SnSi<sub>2</sub>O<sub>6</sub> in C222
functional: PBE
remark: doubtful: it includes the strain energy of another functional's geometry
mixing energy relative to SiO<sub>2</sub> and SnO<sub>2</sub> in the P6422 structure: 3.882 meV per atom